First-principles data

At the r²SCAN level, orthorhombic Ag4Mg4Ba3 (Immm, No. 71) shows a volume per atom of 29 Å^3/atom.
According to r2SCAN+rVV10, orthorhombic ZrIBr2 (Ama2, No. 40) has a volume per atom of 33 Å^3/atom.
According to r²SCAN, Ca6Ga2Ge (Immm) has a volume per atom of 30 Å^3/atom.
According to r²SCAN, triclinic GaRhNi4 (P-1, No. 2) has a volume per atom of 12 Å^3/atom.
According to r2SCAN+rVV10, monoclinic GaNaSeS (Cc, No. 9) has a volume per atom of 24 Å^3/atom.
At the r²SCAN level, tetragonal SnGaMg4 (P4/mmm, No. 123) shows a volume per atom of 24 Å^3/atom.
At the r²SCAN level, BaPtSi2 (Pmmn) shows a volume per atom of 23 Å^3/atom.
At the r2SCAN+rVV10 level, C8H7BrN2 (P21/c) shows a volume per atom of 11 Å^3/atom.
At the r²SCAN level, orthorhombic In3Mg2Sr2 (Cmcm, No. 63) shows a volume per atom of 30 Å^3/atom.
At the r²SCAN level, rhombohedral AgCe3Li4Se8 (R-3m, No. 166) shows a volume per atom of 24 Å^3/atom.
According to r2SCAN+U, rhombohedral Np3PaTl4O12 (R-3, No. 148) has a volume per atom of 16 Å^3/atom.
At the r2SCAN+rVV10 level, orthorhombic Na2(NH3)3BC3N3 (Cmc21, No. 36) shows a volume per atom of 11 Å^3/atom.